We ran PBEsol on MnHf₃ (space group P4/mmm) and found that its density of states N(E) averaged over approximately EF ± 0.2 eV is 1.296 states/eV per atom and its ⟨vF⟩ is 2.857 10⁵ m/s.
When ZrRu₂CaO₆ (space group R32) is calculated with PBEsol, the density of states N(E) averaged over approximately EF ± 0.2 eV is 0.568 states/eV per atom, the spin polarization near the Fermi level is -39.06 % and the maximum local spin moment is 0.681 Bohr magnetons.
We ran r²SCAN+rVV10 on WNbS₂Se₂ (space group Cm) and found that its density of states N(E) averaged over approximately EF ± 0.2 eV is 0.458 states/eV per atom.
When ZrW3TiC5 (space group R3m) (-2.4% biaxial strain in the (0001) plane) is calculated with PBEsol, the density of states N(E) averaged over approximately EF ± 0.2 eV is 0.405 states/eV per atom and the mean in-plane stress σ∥ (positive = tensile) is -11.62 GPa.
We ran PBEsol on a two-dimensional (2D) nanosheet of VTe₂ (vanadium ditelluride) (on the lattice of CrTe2) (remark: doubtful) and found that its density of states N(E) averaged over approximately EF ± 0.2 eV is 0.615 states/eV per atom and its spin polarization near the Fermi level is 10.29 %.
We ran PBE on BiTl₂Rb (space group Fm-3m) and found that its density of states N(E) averaged over approximately EF ± 0.2 eV is 0.183 states/eV per atom and its ⟨vF⟩ is 5.672 10⁵ m/s.
When VTaTi₂Si₄ (space group Pmmm) is calculated with RPBE, the density of states N(E) averaged over approximately EF ± 0.2 eV is 0.569 states/eV per atom.
We ran LDA on WTaS₃Te (space group P3m1) and found that its density of states N(E) averaged over approximately EF ± 0.2 eV is 0.449 states/eV per atom.
We ran PBEsol on Mn (space group Fm-3m) and found that its density of states N(E) averaged over approximately EF ± 0.2 eV is 1.445 states/eV per atom, its ⟨vF⟩ is 4.110 10⁵ m/s, its modulus of rigidity (Hill average) is 141.5 GPa, its Hill-averaged Young's modulus is 368.8 GPa, its elastic stiffness coefficient c11 is 429.6 GPa and its elastic stiffness coefficient c12 is 252.4 GPa. As measured, Mn (cubic) has a Young's modulus of 201 GPa. As measured, Mn (α, I-43m) has a shear modulus of 79.5 GPa.
When ordered Sn₀.₃₇₅Si₀.₆₂₅ (space group P3m1) (on the lattice of Ge3Si5) is calculated with r²SCAN+rVV10, the density of states N(E) averaged over approximately EF ± 0.2 eV is 0.100 states/eV per atom.
We ran PBEsol on VTi₄N₅ (space group Immm) and found that its density of states N(E) averaged over approximately EF ± 0.2 eV is 0.502 states/eV per atom.
When CoPdSi₄ (space group P4/mmm) (+2.25% biaxial strain in the (001) plane) is calculated with r²SCAN, the density of states N(E) averaged over approximately EF ± 0.2 eV is 0.196 states/eV per atom, the energy relative to the unstrained structure is 5.940 meV/atom and the mean in-plane stress σ∥ (positive = tensile) is 2.877 GPa.